Li47N11Te7 (No. 8) was studied in r²SCAN, where its density equals 2.76 g/cc and its energy relative to the most stable decomposition products equals 26 meV atom⁻¹.